Simulation summary

4H-SiC, Ga atom occupying a Si lattice site complexed with an O atom occupying a C lattice site (Ga(Si)–O(C)), ground-state structure at each charge state q
functional: HSE
remark: not checked against measurements
transition level above valence band (0/-1): 2.93 eV
pressure coefficient of the transition level's height above the valence band (0/-1): 11 meV/GPa
pressure coefficient of the transition level's depth below the conduction band (0/-1): -9 meV/GPa